DFT results

4H-SiC with a nitrided SiO2 dielectric on its polar faces, N atom (bonded to 3 Si at 1.78 to 1.80 Å; 2.8 Å from the defect's centre; 1.0 Å into the 4H-SiC from the interface at the C face (000-1) of 4H-SiC) at interstitial H (charge -1; 0.5 Å into the amorphous SiO2 from the interface at the C face (000-1) of 4H-SiC) in a stack | r²SCAN ΔSCF on HSE06 geometries (remark: atoms' shifts narrowly missed their lab check; one small model of the interface; its carriers may lie in a trap of the stack's own; the H stays a proton, with its electrons on the stack's own atoms) | core-level N 1s binding-energy shift (relative to the same atom without the defect): -0.62 eV
amorphous InGaZnO4 with a surface OH density of 6.9 nm⁻², N atom (in C10H31N5Ta; bonded to H, 2 C and Ta; donating an H bond to O) of reacted Ta(NMe2)5 (turned into C10H31N5Ta (with H from the slab, on Ga and O)), coverage 0.86 × 10¹⁴ cm⁻² | HSE06 ΔSCF on r²SCAN+rVV10 geometries (remark: not checked against measurements; one small patch, and a learned potential made the glass; the surface is metastable, as it has a lower form; other products may be lower) | core-level N 1s binding-energy shift (relative to N bonded to 2 C and Ta in gaseous Ta(NMe2)5, a mean over 5 such atoms): 1.03 eV
Si3N4/GaN (polar faces), N atom (bonded to 4 Ga at 1.92 to 1.97 Å; 3.2 Å from the defect's centre; 6.0 Å into the GaN from the interface at the N face (000-1) of GaN) at an N vacancy (charge +1; 6.0 Å into the GaN from the interface at the N face (000-1) of GaN) in a stack | HSE06 ΔSCF (remark: atoms' shifts narrowly missed their lab check; one small model of the interface) | core-level N 1s binding-energy shift (relative to the same atom without the defect): 0.44 eV
pristine (-111) facet of m-ZrO2, N atom (bonded to 2 C and Ti, and to Zr of the surface; one of 2 alike) of intact adsorbed Ti(NMe2)4, coverage 0.75 × 10¹⁴ cm⁻² | HSE06 ΔSCF on r²SCAN+rVV10 geometries (remark: not checked against measurements) | core-level N 1s binding-energy shift (relative to N bonded to 2 C and Ti in gaseous Ti(NMe2)4): -0.17 eV
hydroxylated wurtzite ZnO(10-10) with 3.0 on-top OH, 3.0 μ-OH and 3.0 H2O per square nanometre, N atom (in C4H12NSi; bonded to 2 C and Si) of the adsorbed product of the step O-H* + SiH2(NEt2)2 → O-SiH2(NEt2)* + HNEt2, coverage 0.75 × 10¹⁴ cm⁻² | PBEsol ΔSCF on r²SCAN+rVV10 geometries (remark: not checked against measurements; the product may have lower forms) | core-level N 1s binding-energy shift (relative to N bonded to 2 C and Si in gaseous SiH2(NEt2)2): -0.88 eV
wurtzite GaN [P63mc], Cd on Ga's site next to Ge on Ga's site, charge 0, atom: N with 1 Ge at 1.83 Å, 2 Ga at 1.93 to 1.94 Å and 1 Cd at 2.22 Å, 1.8 Å from the defect | r²SCAN ΔSCF (remark: such values missed their lab check) | core-level N 1s binding-energy shift (relative to the perfect crystal): -0.01 eV | initial-state part of the N 1s shift (relative to the perfect crystal): 0.01 eV | final-state (screening) part of the N 1s shift (relative to the perfect crystal): -0.02 eV
sinoite (Si2N2O), C_N-V_N pair, charge +2, atom: N with 4 Si at 1.79 to 2.04 Å, 4.5 Å from the defect | PBEsol ΔSCF on r²SCAN geometries (remark: such values missed their lab check) | core-level N 1s binding-energy shift (relative to the perfect crystal): 2.15 eV
fully NH-covered TiN(111), with NH on the N sites that continue the bulk lattice, N atom (bonded to 2 H, and to Ti of the surface) of intact adsorbed NH2, coverage 1.08 × 10¹⁴ cm⁻² | RPBE ΔSCF on r²SCAN+rVV10 geometries (remark: not checked against measurements; an idealized termination; at best metastable, as a reacted form is lower; a bond of the surface opens; the hole is probably overscreened in this small cell) | core-level N 1s binding-energy shift (relative to N bonded to 3 H in gaseous NH3, after adding the adsorbate-free surface's work function): -4.51 eV
α-cristobalite SiO2(101) with 4.9 single silanols per nm², N atom (in a molecule with no bond to the surface; bonded to 2 C and Mo; accepting an H bond from O; one of 2 alike) of intact adsorbed Mo(NtBu)2(NMe2)2, coverage 0.61 per nm² | r²SCAN ΔSCF on r²SCAN+rVV10 geometries (remark: not checked against measurements) | core-level N 1s binding-energy shift (relative to N bonded to 2 C and Mo in gaseous Mo(NtBu)2(NMe2)2): 0.86 eV | initial-state part of the N 1s shift (relative to N bonded to 2 C and Mo in gaseous Mo(NtBu)2(NMe2)2): 1.43 eV | final-state (screening) part of the N 1s shift (relative to N bonded to 2 C and Mo in gaseous Mo(NtBu)2(NMe2)2): -0.57 eV
surface-hydroxylated (0001) α-Al2O3 (areal density of bridging OH = 15.3 nm⁻²), N atom (in C2H7NSi; bonded to 2 C and Si; accepting an H bond from O) of the adsorbed product of the step O-H* + O-SiH(NMe2)2* → (O)2SiH(NMe2)* + HNMe2 (earlier: SiH(NMe2)3 binds at O-H and loses NMe2 as HNMe2), coverage 0.73 × 10¹⁴ cm⁻² | PBEsol ΔSCF on r²SCAN+rVV10 geometries (remark: not checked against measurements; the product may have lower forms) | core-level N 1s binding-energy shift (relative to N bonded to 2 C and Si in gaseous SiH(NMe2)3): -1.29 eV
amorphous ZrO2 between TiN(001) electrodes with 5.2 more O per nm², N atom (bonded to 5 Ti at 2.06 to 2.15 Å; 3.1 Å from the defect's centre; in the electrode's outer plane) at N on O's site (2.0 Å into the amorphous ZrO2 from the electrode's outer plane) in a stack | LAK ΔSCF on r²SCAN geometries (remark: atoms' shifts narrowly missed their lab check; one small model of the interface) | core-level N 1s binding-energy shift (relative to the same atom without the defect): -0.12 eV
Si(100)-(2×1), with one OH and one H on each dimer, and every OH on the same side of the row, N atom (in C4H12NSi; bonded to 2 C and Si; accepting an H bond from O) of the adsorbed product of the step O-H* + SiH2(NEt2)2 → O-SiH2(NEt2)* + HNEt2, coverage 0.85 per nm² | r²SCAN ΔSCF on r²SCAN+rVV10 geometries (remark: not checked against measurements; the surface is metastable, as it has a lower form; the product may have lower forms) | core-level N 1s binding-energy shift (relative to N bonded to 2 C and Si in gaseous SiH2(NEt2)2): -0.10 eV | initial-state part of the N 1s shift (relative to N bonded to 2 C and Si in gaseous SiH2(NEt2)2): 1.08 eV | final-state (screening) part of the N 1s shift (relative to N bonded to 2 C and Si in gaseous SiH2(NEt2)2): -1.18 eV